First-principles data

Experimentally, Mg2V2O7 (triclinic, P-1) has a density of 3.26 g/cm³ (calculated from unit cell, X-ray). With DFT-r2SCAN, we obtain for Mg2V2O7 (C2/m, no. 12) a calculated density of 3.29 g/cm^3 and an atomisation energy per atom of 5.74 eV atom⁻¹.
With r2SCAN+U+rVV10, we obtain for Cu6FeO8 (Fm-3m, no. 225) a calculated density of 5.09 g/cm^3, a formation energy ΔE_cp relative to the most competing phases of 100 meV per atom and a DOS(E_F) of 0.01 per eV per atom.
Calculations on Rb2NaTaSe4 (Fddd) with r2SCAN+rVV10 yield a calculated density of 4.15 g/cm^3, a formation energy ΔE_cp relative to the most competing phases of 98 meV per atom and an atomisation energy per atom of 3.93 eV atom⁻¹.
With DFT-r2SCAN, we obtain for GdFeB4 (Pbam, no. 55) a calculated density of 7.27 g/cm^3, a formation energy ΔE_cp relative to the most competing phases of -2 meV per atom, an atomisation energy per atom of 6.12 eV atom⁻¹ and a DOS(E_F) of 0.20 per eV per atom.
Experiment gives MnAl2O4 (Fd-3m) a density of 4.04 g/cm³ (galaxite, natural mineral). With SCAN, we obtain for MnAl2O4 spinel (Fd-3m) a calculated density of 4.20 g/cm^3.
Calculations on Sr6FeRh3O12 (R32, no. 155) with r2SCAN+U yield a calculated density of 6.12 g/cm^3 and a formation energy ΔE_cp relative to the most competing phases of 8 meV per atom.
With r2SCAN+U, we obtain for Y3VO6 (Cmc21, no. 36) a calculated density of 5.13 g/cm^3 and a formation energy ΔE_cp relative to the most competing phases of 70 meV per atom.
Calculations on Ta2Fe3Ga (P63/mmc, no. 194) with DFT-r2SCAN yield a calculated density of 12.14 g/cm^3, a formation energy ΔE_cp relative to the most competing phases of -37 meV per atom, an atomisation energy per atom of 5.67 eV atom⁻¹ and a DOS(E_F) of 0.69 per eV per atom.
With DFT-r2SCAN, we obtain for double perovskite Ba2MnMoO6 a calculated density of 6.32 g/cm^3, a formation energy ΔE_cp relative to the most competing phases of -17 meV per atom and an atomisation energy per atom of 5.68 eV atom⁻¹.
Calculations on CsCu2Br3 (Cmcm, no. 63) with r2SCAN+rVV10 yield a calculated density of 4.96 g/cm^3, a formation energy ΔE_cp relative to the most competing phases of 1 meV per atom and an atomisation energy per atom of 3.18 eV atom⁻¹.
Calculations on NbFeB (P-62m, no. 189) with r2SCAN+rVV10 yield a calculated density of 7.99 g/cm^3, a formation energy ΔE_cp relative to the most competing phases of 55 meV per atom, an atomisation energy per atom of 6.50 eV atom⁻¹ and a DOS(E_F) of 0.41 per eV per atom.
With DFT-r2SCAN, we obtain for half-Heusler ZrPdPb (F-43m, no. 216) a calculated density of 10.07 g/cm^3, a formation energy ΔE_cp relative to the most competing phases of -106 meV per atom and an atomisation energy per atom of 4.84 eV atom⁻¹.
With r2SCAN+rVV10, we obtain for Ba3Si2As4 (C2/c, no. 15) a calculated density of 4.69 g/cm^3, a formation energy ΔE_cp relative to the most competing phases of -6 meV per atom and an atomisation energy per atom of 4.17 eV atom⁻¹.
Measurements on LiYF4 (I41/a) find a density of 3.99 g/cm³ (tetragonal, single crystal, undoped). Calculations on LiYF4 (I41/a) with DFT-r2SCAN yield a calculated density of 4.00 g/cm^3, a formation energy ΔE_cp relative to the most competing phases of -10 meV per atom and an atomisation energy per atom of 5.59 eV atom⁻¹.
In the lab, GeSeS (α) shows a density of 4 g/cm³. Calculations on GeSeS (P21/c, no. 14) with DFT-r2SCAN yield a calculated density of 3.69 g/cm^3, a formation energy ΔE_cp relative to the most competing phases of 8 meV per atom and an atomisation energy per atom of 3.46 eV atom⁻¹.
Experimentally, AgF (Fm-3m) has a density of 7.076 g/cm³ (rock salt (B1)) and a cohesive energy of 136 kcal/mol (six-coordinate structure). Calculations on rocksalt AgF (Fm-3m, no. 225) with DFT-r2SCAN yield a calculated density of 7.07 g/cm^3, a formation energy ΔE_cp relative to the most competing phases of 20 meV per atom and an atomisation energy per atom of 3.01 eV atom⁻¹.
With r2SCAN+rVV10, we obtain for TaNbTe4 (P1, no. 1) a calculated density of 8.15 g/cm^3, a formation energy ΔE_cp relative to the most competing phases of 8 meV per atom, an atomisation energy per atom of 4.67 eV atom⁻¹ and a DOS(E_F) of 0.36 per eV per atom.
As measured, FeBO3 (R-3c) has a density of 4.28 g/cm³ (trigonal, 298 K, X-ray density). With r2SCAN+U, we obtain for calcite-type FeBO3 (R-3c) a calculated density of 4.23 g/cm^3 and a formation energy ΔE_cp relative to the most competing phases of -20 meV per atom.
With DFT-r2SCAN, we obtain for WCr22C6 (Fm-3m, no. 225) a calculated density of 7.54 g/cm^3, a formation energy ΔE_cp relative to the most competing phases of 137 meV per atom, an atomisation energy per atom of 4.37 eV atom⁻¹ and a DOS(E_F) of 0.59 per eV per atom.
Calculations on Tl2MoF5 (Pnma, no. 62) with r2SCAN+U yield a calculated density of 7.05 g/cm^3 and a formation energy ΔE_cp relative to the most competing phases of -43 meV per atom.
With r2SCAN+U, we obtain for KCuO2 (Cmcm, no. 63) a calculated density of 3.24 g/cm^3 and a formation energy ΔE_cp relative to the most competing phases of -39 meV per atom.
Calculations on BaMnGeS4 (Fdd2) with r2SCAN+rVV10 yield a calculated density of 3.63 g/cm^3, a formation energy ΔE_cp relative to the most competing phases of -8 meV per atom and an atomisation energy per atom of 4.44 eV atom⁻¹.
With DFT-r2SCAN, we obtain for Sr2LuOsO6 (P21/c, no. 14) a calculated density of 7.86 g/cm^3, a formation energy ΔE_cp relative to the most competing phases of -73 meV per atom and an atomisation energy per atom of 6.07 eV atom⁻¹.
Calculations on V2IrB2 (Pnnm) with DFT-r2SCAN yield a calculated density of 10.37 g/cm^3, a formation energy ΔE_cp relative to the most competing phases of 50 meV per atom, an atomisation energy per atom of 6.52 eV atom⁻¹ and a DOS(E_F) of 0.50 per eV per atom.
With DFT-r2SCAN, we obtain for Hf3SiO8 (I-42m, no. 121) a calculated density of 9.07 g/cm^3, a formation energy ΔE_cp relative to the most competing phases of 58 meV per atom and an atomisation energy per atom of 7.44 eV atom⁻¹.
With DFT-r2SCAN, we obtain for YPtSb (F-43m, no. 216) a calculated density of 9.44 g/cm^3, a formation energy ΔE_cp relative to the most competing phases of -173 meV per atom and an atomisation energy per atom of 5.47 eV atom⁻¹.
With DFT-r2SCAN, we obtain for VCo (Pm-3m, no. 221) a calculated density of 7.57 g/cm^3, a formation energy ΔE_cp relative to the most competing phases of -48 meV per atom, an atomisation energy per atom of 4.85 eV atom⁻¹ and a DOS(E_F) of 0.42 per eV per atom.
Experiment gives Al4SiO8 (2:1 mullite, Pbam) a density of 3.125 g/cm³ (298 K, X-ray diffraction). With DFT-r2SCAN, we obtain for Al4SiO8 (C2/m) a calculated density of 3.55 g/cm^3, a formation energy ΔE_cp relative to the most competing phases of 61 meV per atom and an atomisation energy per atom of 6.40 eV atom⁻¹.
Calculations on CsTlSe2 (C2/c, no. 15) with DFT-r2SCAN yield a calculated density of 5.20 g/cm^3 and an atomisation energy per atom of 2.75 eV atom⁻¹.
Calculations on Cu3Co3Te2O12 (I213) with r2SCAN+U yield a calculated density of 6.14 g/cm^3 and a formation energy ΔE_cp relative to the most competing phases of 4 meV per atom.
Calculations on Cs2SnI6 (Fm-3m, no. 225) with r2SCAN+rVV10 yield a calculated density of 4.86 g/cm^3, a formation energy ΔE_cp relative to the most competing phases of -34 meV per atom and an atomisation energy per atom of 2.61 eV atom⁻¹.
Calculations on SbTeBr (P3m1, no. 156) with r2SCAN+rVV10 yield a calculated density of 5.48 g/cm^3, a formation energy ΔE_cp relative to the most competing phases of -24 meV per atom and an atomisation energy per atom of 2.63 eV atom⁻¹.